Computed values

Task: estimate the SOGGA result for a (110)-oriented slab of Ta-Pt compound TaPt (t_film ≈ 9 Å, surface ∥ parent {11-22}_hex).
Answer: work function 4.5 eV